DFT results

r2SCAN meta-GGA gives an O atom (bonded to 2 In and 1 Zn; 3.53 Å from the defect) at an O vacancy (charge +2; the missing O was bonded to 1 In and 3 Zn; nearest metals Zn at 2.1 Å, Zn at 2.3 Å, In at 2.6 Å, Zn at 2.9 Å and Zn at 2.9 Å) in amorphous In-Zn oxide (In:Zn = 1:2) (remark: such values missed their lab check; a learned potential made the glass) a C_Q (e²qQ/h) of ¹⁷O of 4.92 MHz and an asymmetry ηQ of the quadrupole coupling tensor of 0.16.
HSE06 on r2SCAN geometries predicts that an O atom (bonded to 4 Zn; 2.75 Å from the defect) at interstitial H (charge -1; as a hydroxyl; nearest metals Zn at 2.3 Å, Zn at 2.4 Å, Zn at 2.6 Å, Ga at 2.6 Å and Zn at 2.6 Å) in amorphous oxide of Ga and Zn in the atomic ratio 1:5 (remark: such values missed their lab check; a learned potential made the glass; metals trap two of the electrons, and in HSE06 such forms are almost never as stable as charge +1; includes a lasting rearrangement of the glass) has a C_Q (e²qQ/h) of ¹⁷O of -1.68 MHz.
r2SCAN meta-GGA gives an O atom (bonded to 3 Ga at 1.86 to 1.91 Å) in amorphous oxide of Ga and Zn in the atomic ratio 2:1 (pristine, quenched model 4) (remark: such values missed their lab check; a learned potential made the glass) a C_Q (e²qQ/h) of ¹⁷O of 3.95 MHz and an asymmetry ηQ of the quadrupole coupling tensor of 0.48.
HSE06 on r2SCAN geometries gives an O atom (bonded to 2 Ga and 1 Zn at 1.85 to 2.00 Å) in amorphous In-Ga-Zn oxide (In:Ga:Zn = 1:3:2) (defect-free, quenched sample 8) (remark: such values missed their lab check; a learned potential made the glass) a C_Q (e²qQ/h) of ¹⁷O of 5.20 MHz.
LAK on r2SCAN geometries predicts that an O atom (bonded to 3 In; 2.66 Å from the defect) at an O vacancy holding two H (charge 0; as two H on metals; the missing O was bonded to 4 In; nearest metals In at 2.0 Å, In at 2.2 Å, In at 2.3 Å, In at 2.4 Å and In at 3.3 Å) in In₂O₃ in the amorphous phase (remark: such values missed their lab check; a learned potential made the glass) has a C_Q (e²qQ/h) of ¹⁷O of 4.48 MHz.
LAK on r2SCAN geometries gives an O atom (bonded to 4 Zn; 2.96 Å from the defect) at interstitial H (charge -1; as H on metal; nearest metals Zn at 1.7 Å, Zn at 1.7 Å, Zn at 1.7 Å, Zn at 3.3 Å and Zn at 3.4 Å) in amorphous oxide of In and Zn in the atomic ratio 1:5 (remark: such values missed their lab check; a learned potential made the glass; usually not the lowest form at this charge; the sign means little, as η is near 1) a C_Q (e²qQ/h) of ¹⁷O of -1.80 MHz.
HSE06 on r2SCAN geometries predicts that an O atom (bonded to 3 In and 1 Ga; to 2 In and 1 Ga without the defect; 2.85 Å from the defect) at interstitial H (charge -1; as H on metal; nearest metals In at 1.8 Å, Ga at 2.5 Å, Ga at 2.8 Å, Ga at 2.9 Å and Ga at 3.0 Å) in amorphous In-Ga oxide (In:Ga = 2:1) (remark: such values missed their lab check; a learned potential made the glass; usually not the lowest form at this charge; includes a lasting rearrangement of the glass; the sign means little, as η is near 1) has a C_Q (e²qQ/h) of ¹⁷O of 3.35 MHz.
HSE06 on r2SCAN geometries predicts that an O atom (bonded to 3 In and 1 Zn at 1.98 to 2.30 Å) in amorphous indium gallium zinc oxide with an atomic ratio of In:Ga:Zn = 3:2:1 (pristine, quenched model 8) (remark: such values missed their lab check; a learned potential made the glass) has a C_Q (e²qQ/h) of ¹⁷O of -1.25 MHz.
HSE06 on r2SCAN geometries gives an O atom (neighbours Ga at 1.83 Å (which has 4 O), Ga at 1.90 Å (4 O), Zn at 2.00 Å (4 O); 2.4 Å from the defect) at an O vacancy (charge +2; the missing O was bonded to 2 Ga and 1 Zn; nearest metals Ga at 2.3 Å, Zn at 2.4 Å, Ga at 2.6 Å, Ga at 3.5 Å and Ga at 3.6 Å) in amorphous indium gallium zinc oxide with an atomic ratio of In:Ga:Zn = 1:4:1 (remark: such values missed their lab check; a learned potential made the glass) a C_Q (e²qQ/h) of ¹⁷O of 5.22 MHz and an asymmetry ηQ of the quadrupole coupling tensor of 0.75.
LAK on r2SCAN geometries gives an O atom (bonded to 1 In and 2 Ga; 2.94 Å from the defect) at interstitial H (charge -1; as H on metal; nearest metals In at 1.8 Å, In at 1.9 Å, Ga at 2.6 Å, Ga at 3.0 Å and Ga at 3.1 Å) in amorphous oxide of In and Ga in the atomic ratio 1:2 (remark: such values missed their lab check; a learned potential made the glass; usually not the lowest form at this charge; includes a lasting rearrangement of the glass) a C_Q (e²qQ/h) of ¹⁷O of 5.26 MHz.
HSE06 on r2SCAN geometries predicts that an O atom (bonded to 2 In and 1 Ga; 3.59 Å from the defect) at interstitial H (charge +1; as a hydroxyl; nearest metals Ga at 2.4 Å, Ga at 2.5 Å, Ga at 2.5 Å, Ga at 2.6 Å and In at 3.2 Å) in amorphous oxide of In and Ga in the atomic ratio 1:1 (remark: such values missed their lab check; a learned potential made the glass) has a C_Q (e²qQ/h) of ¹⁷O of 3.80 MHz.
HSE06 on r2SCAN geometries gives an O atom (bonded to 2 Ga and 1 Zn at 1.80 to 1.98 Å) in amorphous oxide of Ga and Zn in the atomic ratio 1:2 (pristine, quenched model 3) (remark: such values missed their lab check; a learned potential made the glass) a C_Q (e²qQ/h) of ¹⁷O of 4.49 MHz.
HSE06 on r2SCAN geometries predicts that an O atom (bonded to 3 Ga; 2.72 Å from the defect) at an O vacancy (charge 0; the missing O was bonded to 2 Ga and 1 Zn; nearest metals Zn at 1.6 Å, Ga at 1.7 Å, Ga at 1.7 Å, Ga at 3.2 Å and Ga at 3.7 Å) in amorphous Ga-Zn oxide (Ga:Zn = 5:1) (remark: such values missed their lab check; a learned potential made the glass) has a C_Q (e²qQ/h) of ¹⁷O of 7.09 MHz.
LAK on r2SCAN geometries gives an O atom (of a hydroxyl; neighbours Ga at 1.90 Å (which has 4 O), In at 2.24 Å (6 O), In at 2.57 Å (4 O); H at 0.989 Å; 0.99 Å from the defect) at interstitial H (charge -1; as a hydroxyl; nearest metals Ga at 2.4 Å, Ga at 2.8 Å, Zn at 2.8 Å, In at 2.9 Å and In at 3.1 Å) in amorphous indium gallium zinc oxide with an atomic ratio of In:Ga:Zn = 2:3:1 (remark: such values missed their lab check; a learned potential made the glass; it may ionize in a larger cell; metals trap two of the electrons, and in HSE06 such forms are almost never as stable as charge +1; includes a lasting rearrangement of the glass) a C_Q (e²qQ/h) of ¹⁷O of 5.54 MHz and an asymmetry ηQ of the quadrupole coupling tensor of 0.86.
LAK on r2SCAN geometries gives an O atom (neighbours In at 2.11 Å (which has 5 O), In at 2.12 Å (6 O), In at 2.13 Å (4 O); 2.41 Å from the defect) at an O vacancy (charge +2; the missing O was bonded to 4 In; nearest metals In at 2.4 Å, In at 2.4 Å, In at 2.6 Å, In at 2.7 Å and In at 3.6 Å) in amorphous oxide of In and Zn in the atomic ratio 5:1 (remark: such values missed their lab check; a learned potential made the glass; the sign means little, as η is near 1) a C_Q (e²qQ/h) of ¹⁷O of -2.56 MHz and an asymmetry ηQ of the quadrupole coupling tensor of 0.76.
LAK on r2SCAN geometries gives an O atom (bonded to 3 In; 2.81 Å from the defect) at an O vacancy (charge 0; the missing O was bonded to 2 In and 1 Ga; nearest metals In at 1.6 Å, Ga at 1.7 Å, In at 2.2 Å, In at 3.1 Å and Zn at 3.5 Å) in amorphous indium gallium zinc oxide with an atomic ratio of In:Ga:Zn = 3:1:1 (remark: such values missed their lab check; a learned potential made the glass) a C_Q (e²qQ/h) of ¹⁷O of 5.39 MHz.
LAK on r2SCAN geometries gives an O atom (neighbours Ga at 1.87 Å (which has 4 O), Ga at 1.94 Å (3 O), In at 2.21 Å (6 O); 3.27 Å from the defect) at an O vacancy (charge 0; the missing O was bonded to 2 In and 2 Ga; nearest metals Ga at 1.5 Å, Ga at 1.7 Å, In at 2.5 Å, In at 2.7 Å and In at 3.6 Å) in amorphous In-Ga oxide (In:Ga = 3:1) (remark: such values missed their lab check; a learned potential made the glass) a C_Q (e²qQ/h) of ¹⁷O of 3.99 MHz and an asymmetry ηQ of the quadrupole coupling tensor of 0.74.
r2SCAN meta-GGA gives an O atom (bonded to 2 In, 1 Ga and 1 Zn; 2.96 Å from the defect) at an O vacancy with one H 3.6 Å away (charge -1; as H on metal; the missing O was bonded to 2 In, 1 Ga and 1 Zn; the metals nearest to the vacant site are Zn at 1.8 Å, In at 1.8 Å, Zn at 2.5 Å, In at 2.7 Å and In at 3.5 Å) in amorphous In-Ga-Zn oxide (In:Ga:Zn = 4:1:1) (remark: such values missed their lab check; a learned potential made the glass; it may ionize in a larger cell; metals trap two of the electrons, and in HSE06 such forms are almost never as stable as charge +1) a C_Q (e²qQ/h) of ¹⁷O of 2.54 MHz and an asymmetry ηQ of the quadrupole coupling tensor of 0.83.
r2SCAN meta-GGA gives an O atom (bonded to 2 In and 2 Zn; 3.50 Å from the defect) at interstitial H (charge -1; as a hydroxyl; nearest metals Zn at 2.5 Å, Zn at 2.6 Å, Ga at 2.6 Å, Zn at 2.7 Å and Zn at 3.0 Å) in amorphous indium gallium zinc oxide with an atomic ratio of In:Ga:Zn = 5:1:6 (remark: such values missed their lab check; a learned potential made the glass; it may ionize in a larger cell; metals trap two of the electrons, and in HSE06 such forms are almost never as stable as charge +1; includes a lasting rearrangement of the glass) a C_Q (e²qQ/h) of ¹⁷O of 4.73 MHz and an asymmetry ηQ of the quadrupole coupling tensor of 0.39.
r2SCAN meta-GGA gives an O atom (bonded to 1 In and 2 Ga at 1.83 to 2.25 Å) in amorphous In-Ga-Zn oxide (In:Ga:Zn = 1:3:6) (defect-free, quenched sample 5) (remark: such values missed their lab check; a learned potential made the glass) a C_Q (e²qQ/h) of ¹⁷O of 4.83 MHz and an asymmetry ηQ of the quadrupole coupling tensor of 0.44.
r2SCAN meta-GGA predicts that an O atom (bonded to 2 In and 2 Zn; 4.00 Å from the defect) at interstitial H (charge +1; as a hydroxyl; nearest metals In at 2.5 Å, In at 2.7 Å, In at 2.8 Å, Zn at 2.9 Å and Zn at 3.1 Å) in amorphous indium gallium zinc oxide with an atomic ratio of In:Ga:Zn = 2:1:3 (remark: such values missed their lab check; a learned potential made the glass) has a C_Q (e²qQ/h) of ¹⁷O of 3.53 MHz and an asymmetry ηQ of the quadrupole coupling tensor of 0.59.
r2SCAN meta-GGA gives an O atom (bonded to 1 Ga and 2 Zn; 3.86 Å from the defect) at interstitial H (charge -1; as a hydroxyl; nearest metals Zn at 2.6 Å, Ga at 2.6 Å, Zn at 2.7 Å, Zn at 2.8 Å and Ga at 2.9 Å) in amorphous Ga-Zn oxide (Ga:Zn = 1:1) (remark: such values missed their lab check; a learned potential made the glass; metals trap two of the electrons) a C_Q (e²qQ/h) of ¹⁷O of 5.08 MHz and an asymmetry ηQ of the quadrupole coupling tensor of 0.39.
HSE06 on r2SCAN geometries predicts that an O atom (bonded to 2 In and 1 Zn; to 3 In and 1 Zn without the defect; 3.06 Å from the defect) at interstitial H (charge -1; as a hydroxyl; nearest metals In at 2.5 Å, In at 2.6 Å, In at 2.6 Å, Ga at 2.7 Å and Zn at 3.0 Å) in amorphous indium gallium zinc oxide with an atomic ratio of In:Ga:Zn = 5:1:3 (remark: such values missed their lab check; a learned potential made the glass; it may ionize in a larger cell; metals trap two of the electrons, and in HSE06 such forms are almost never as stable as charge +1; the sign means little, as η is near 1) has a C_Q (e²qQ/h) of ¹⁷O of 2.63 MHz.
HSE06 on r2SCAN geometries predicts that an O atom (neighbours Zn at 1.93 Å (which has 3 O), In at 2.19 Å (6 O), In at 2.20 Å (6 O), In at 2.32 Å (5 O); 2.56 Å from the defect) at an O vacancy (charge +2; the missing O was bonded to 2 In and 2 Zn; nearest metals Zn at 2.4 Å, In at 2.5 Å, Zn at 2.7 Å, In at 2.8 Å and Zn at 2.9 Å) in amorphous oxide of In and Zn in the atomic ratio 1:1 (remark: such values missed their lab check; a learned potential made the glass) has a C_Q (e²qQ/h) of ¹⁷O of 2.43 MHz and an asymmetry ηQ of the quadrupole coupling tensor of 0.46.